## polar orthorhombic Hf<sub>0.5</sub>Zr<sub>0.5</sub>O<sub>2</sub> (space group 29) with a cation-site Ti fraction of 6.25%, (001) thin film, in-plane biaxial strain -2%, one Hf<sub>15</sub>Zr<sub>15</sub>Ti<sub>2</sub>O<sub>64</sub> quasirandom supercell, homogeneous ferroelectric switching with the path passing through the tetragonal polymorph
GGA-PBEsol results
remark: not checked against measurements
polarisation switching barrier: 61.7 meV per formula unit
relative energy of the reversed state (initial state = 0, dopants not redistributed): 2.3 meV per formula unit
P<sub>sp</sub> (half the switching charge along c): 61.9 μC/cm2

## polar orthorhombic (Pca21) ZrO<sub>2</sub> with La on 12.5% of the cation sites and Ta on 12.5% of the cation sites, unstressed, one Zr<sub>24</sub>La<sub>4</sub>Ta<sub>4</sub>O<sub>64</sub> SQS, uniform polarization inversion, polar → tetragonal → reversed polar
r²SCAN results
remark: not checked against measurements; the polar phase is strongly distorted
polarisation switching barrier: 23.1 meV per formula unit
relative energy of the reversed state (initial state = 0, dopants not redistributed): 3.8 meV per formula unit
P<sub>sp</sub> (half the switching charge along c): 33.4 μC/cm2

## polar orthorhombic (Pca21) HfO2 with Al on 12.5% of the cation sites and compensating vacancies on 3.12% of the O sites, with the dopants clustered on neighbouring sites, stress-free, Hf28Al4O62 cell, uniform polarization reversal with the polar and spacer layers swapping roles
DFT-LDA results
remark: not checked against measurements
polarisation switching barrier: 70.4 meV per formula unit
relative energy of the reversed state (initial state = 0, dopants not redistributed): 28.3 meV per formula unit
P<sub>sp</sub> (half the switching charge along c): 47.9 μC/cm2

## polar orthorhombic (Pca21) ZrO<sub>2</sub> with Sc on 6.25% of the cation sites and compensating vacancies on 1.56% of the O sites, 0% biaxially strained (001) film, disorder represented by a single Zr<sub>30</sub>Sc<sub>2</sub>O<sub>63</sub> SQS, concerted polarization flip, polar and spacer layers exchanging roles
HSE06 on r2SCAN+rVV10 geometries results
remark: not checked against measurements
polarisation switching barrier: 34.5 meV per formula unit